Li on Ga's site in wurtzite GaN [P63mc] was studied in HSE06 hybrid DFT, where its free-to-bound emission linewidth at 300 K (electron capture in charge state -1) equals 0.50 eV.